1. La4CoSn (space group C2/m): DFT (r2SCAN) formation energy per atom -0.37 eV atom⁻¹